DFT results

Compound	Space group	System	Theory	Result
Sc3InGaN5	Cm	+2.4% biaxial strain in the (001) plane, other dimensions held	GGA-PBEsol	calculated band gap 0.97 eV
wurtzite SiGe	P63mc	-4.5% uniaxial strain along [11-20]	GGA-PBE	volume 21.2 Å³ per atom